formula; space group; system; theory; mean distance to the nearest neighbour [Å]; distance between the film's outermost nuclei [Å]; shortest distance between two atoms [Å]
BeGeSb2; I-42d; (110) surface, 6.2 Å film; r²SCAN; 2.461; 4.723; 2.390